Task: estimate the hybrid DFT (HSE06) result for Sr2ZnN2 [I4/mmm].
Answer: HSE06 Fermi surface complexity factor for electrons 1.1, HSE06 electron DOS mass 0.40 mₑ, minimum eigenvalue of the electron effective mass tensor at the HSE06 level 0.21 mₑ, HSE06 conduction-band effective mass in the heavy-mass direction 0.61 mₑ, smallest HSE06-calculated vertical energy difference between the electron band and the next band near the CB edge 1.48 eV and assured electron complexity factor (HSE06) 1.1